Simulation summary

Q: What does SCAN+rVV10 give for La2Lu2Co2Sn5 (space group Cm, No. 8)?
A: The mean density of states in a window of roughly ±0.4 eV centred on EF is 0.623 states/eV per atom.

Q: What does v2-sregTM give for a neutral missing gold atom (v_Au) (site 4 of 5) in Au14AgAl (space group P4/mmm, No. 123) (32-atom supercell)?
A: The mean density of states in a window of roughly ±0.4 eV centred on EF is 0.300 states/eV per atom.